Computed values

MgSeO$_4$ (Cmcm, No. 63) by HSE06 → heat of formation -1.46 eV atom⁻¹; vs experiment: MgSeO4 (phase not stated): formation enthalpy = -1.673 eV/atom (298 K)
SrB$_5$C (P4mm, No. 99) by r2SCAN → B$_0$ 177 GPa